gas-phase ion-pair formation e⁻ + Zr(NEtMe) → Zr⁻ + NEtMe⁺ (rearranged) + e⁻ / r2SCAN-D4//ωB97X-D3(BJ) (remark: not checked against measurements; a ground state's spin is unsure; an atom's spin-orbit lowering may be too small) / thermochemical onset at 0 K 8.08 eV
ion-pair production in the gas phase (e + BCl₂Br → BClBr⁺ + Cl⁻ + e) / ωB97M-V//ωB97X-D3(BJ) (remark: not checked against measurements) / thermochemical onset at 0 K 8.66 eV
fragmentation of an isolated S₂F₁₀ molecule into SF₅⁻ and SF₅ upon electron attachment, parent molecule: disulfur decafluoride / ωB97M-V//ωB97X-D3(BJ) (remark: not checked against measurements) / thermochemical onset at 0 K -2.48 eV
gas-phase ion-pair formation e⁻ + GaMe2(NiPr2) → GaMe2⁻ + NiPr2⁺ (rearranged) + e⁻ / B2GP-PLYP-D3(BJ)//ωB97X-D3(BJ) (remark: not checked against measurements) / thermochemical onset at 0 K 7.56 eV
gas-phase ion-pair formation e⁻ + NbF4(NHMe) → NbF3(NHMe)⁺ + F⁻ + e⁻ / r2SCAN-D4//ωB97X-D3(BJ) (remark: not checked against measurements) / thermochemical onset at 0 K 9.21 eV
the gas-phase dissociative electron attachment e⁻ + Ga(GeH3)Cl2 → GaCl2 + GeH3⁻ / CCSD(T)//ωB97X-D3(BJ) (remark: not checked against measurements) / thermochemical onset at 0 K 1.27 eV
gas-phase dissociative ionization e⁻ + In(NMe3) → In + NMe3⁺ + 2 e⁻ / ωB97M-V//ωB97X-D3(BJ) (remark: not checked against measurements) / thermochemical onset at 0 K 8.06 eV
NbO + Br⁺ + 2e⁻ channel in the electron ionization of gas-phase NbOBr / CCSD(T)//ωB97X-D3(BJ) (remark: not checked against measurements; some of this molecule's thresholds have a large triples correction) / thermochemical onset at 0 K 15.49 eV
MoOF + O⁺ + 2e⁻ channel in the electron ionization of gas-phase MoO₂F / CCSD(T)//ωB97X-D3(BJ) (remark: not checked against measurements; a large triples correction) / thermochemical onset at 0 K 19.83 eV
gas-phase dissociative electron attachment e⁻ + TiCl(OEt) → TiCl + OEt⁻ / ωB97M-V//ωB97X-D3(BJ) (remark: not checked against measurements) / thermochemical onset at 0 K 3.18 eV
gas-phase dissociative ionization e⁻ + TeCl(NMe2) → TeCl⁺ + NMe2 + 2 e⁻ / ωB97M-V//ωB97X-D3(BJ) (remark: not checked against measurements) / thermochemical onset at 0 K 10.81 eV
gas-phase dissociative electron attachment e⁻ + Ru(allyl)2(cod) → Ru(allyl)(cod) + allyl⁻, cod: 1,5-cyclooctadiene / B2GP-PLYP-D3(BJ)//ωB97X-D3(BJ) (remark: not checked against measurements) / thermochemical onset at 0 K 2.39 eV